Calculated properties

We ran r2SCAN+rVV10 on tetragonal P42/nmc ZrO2 with Al and V substituting 6.25% and 6.25% of the cations, respectively (σ = 0, single SQS configuration, Zr28Al2V2O64) (remark: the tetragonal cell is distorted, and is tetragonal only on average) and found that its average bond distance of Zr to its bonded neighbors is 2.143 Å.
When monoclinic (P21/c) ZrO2 with Ba on 6.25% of the cation sites and Mo on 6.25% of the cation sites (stress-free, one quasi-random Zr28Ba2Mo2O64 cell) is calculated with r2SCAN+rVV10 (remark: the monoclinic phase is strongly distorted), the average bond distance of Zr to its bonded neighbors is 2.130 Å and the average bond distance of Mo to its bonded neighbors is 1.882 Å.
We ran r2SCAN+rVV10 on w-Al0.75Sc0.25N with 6.25% Zr and 2.08% compensating vacancies on the cation sublattice ((0001) film, ε_xx = ε_yy = +3%, single SQS cell (Al32Sc12Zr3N48)) and found that its average bond distance of Zr to its bonded neighbors is 2.123 Å.